{"formula": "germanium", "case": "S_Ge-Si_Ge complex, at the measured lattice, charge +1, spin 1/2, about Cs symmetry, nucleus: Ge with 4 Ge at 2.44 to 2.45 Å, 3.92 Å from the atom with the most spin, mean of 2 alike", "xc": "PBEsol on HSE06 geometries", "remark": "the isotropic part lacks core polarization", "isotropic ⁷³Ge hyperfine constant [MHz]": -12.7, "⁷³Ge axial hyperfine parameter b (defined by A∥ = a + 2b) [MHz]": -0.90}